compound & system & theory & remark & O K-edge onset energy (σ = 0.25 Mb) [eV] & center of gravity of the O K-edge absorption from 528 to 548 eV [eV] & O K-edge NEXAFS peak position (1st of 3) [eV] & photon energy of O K-edge absorption peak 2 of 3 [eV] & O K-edge XAS peak energy E_peak (3rd of 3) [eV] \\
\hline
a-InGaZnO4 & O atom (of a hydroxyl; neighbours Ga at 1.88 Å (which has 4 O), Zn at 2.06 Å (5 O); H at 0.992 Å; 0.99 Å from the defect) at interstitial H (charge +1; as a hydroxyl; nearest metals Zn at 2.3 Å, Ga at 2.4 Å, Zn at 2.8 Å, In at 3.0 Å and Ga at 3.1 Å), 1 eV smearing, energy calibration from the experimental ZnO peak position & LAK with a full core hole on r2SCAN geometries & such values missed their lab check; a learned potential made the glass; the structure isn't a minimum in HSE06; includes a lasting rearrangement of the glass & 533.74 & 539.29 & 535.2 & 537.4 & 539.3 \\